DFT results

Compound  Space group  System  Functional  Remark  Result
InIrY$_4$  F-43m  Ag replacing Ir (Ag$_\text{Ir}$), substitution level 1/4  MS-B86bl  doubtful: it includes the strain energy of another functional's geometry  ΔE$_{sub}$ 1.31 eV
SrGeTeO6  P312  (11-20) surface, 7.6 Å film  HSE06  -  avg. NN distance r$_{NN}$ 1.899 Å; slab thickness d between the centres of the outermost atoms 7.193 Å; separation of the closest pair of atoms 1.680 Å
Sn3BiTe4  R-3m  -  r2SCAN  -  lattice constant a 4.620 Å; lattice parameter c 42.20 Å
CdF$_7$TlZr  Cmcm  Au replacing Cd (Au$_\text{Cd}$), substitution level 1/4  r2SCAN  doubtful  calculated width of the largest electronic gap close to E$_F$ 2.818 eV